DFT results

Compound & Symmetry & Method & Static ε$_{r}$ & expt. \\
\hline
AgSbP$_{2}$S$_{6}$ & P2$_{1}$, #4 & r2SCAN & 13.4 & - \\
AuRhS$_{2}$ & C2/m, #12 & r2SCAN & 19.0 & - \\
wolframite-type magnesium molybdate & - & HSE06 & 14.8 & MgMoO4 (C2/m): static permittivity 7.07 (ceramic, microwave frequency) \\
Sc$_{3}$AsO$_{6}$ & P-3, #147 & r²SCAN+D4 & 14.0 & - \\